| Compound | System | Functional | Remark | Result |
|---|---|---|---|---|
| loss of one H atom from adsorbed CH3OH to the Rh(211) surface, leaving CH2OH* and H*, at a CO precoverage of 9.4 per nm² | surface cell area 1.07 nm² | r2SCAN+rVV10//rev-vdW-DF2 | the same calculation in rev-vdW-DF2 missed its lab check on clean surfaces' barriers; the barrier may be far too high, as the path may not begin at the reactant's lowest pose; the slab's lower magnetic state isn't used | activation barrier from the adsorbed reactant 1.01 eV; reverse activation barrier from the separately adsorbed products 0.41 eV; energy of the transition state less that on the clean surface, both relative to the gas 0.60 eV |
| loss of one H atom from adsorbed (CH3)2NNH2 to the Ru(0001) surface, leaving CH3N(CH2)NH2* and H*, at a PF3 precoverage of 2.9 per nm² | surface cell area 1.02 nm² | optB88-vdW//rev-vdW-DF2 | the same calculation in rev-vdW-DF2 missed its lab check on clean surfaces' barriers | activation barrier from the adsorbed reactant 0.82 eV; energy of the transition state less that on the clean surface, both relative to the gas -0.26 eV |